Compound  Symmetry  Method  Result
SiO₂  C2/m, No. 12  r2SCAN meta-GGA  hole effective mass along b 1.0 mₑ; mh* (3° from a*) 6.1 mₑ
Zn₂OS  I4̄2d, No. 122  r2SCAN meta-GGA  mh* (ab plane) 2.3 mₑ; mh* along c 0.68 mₑ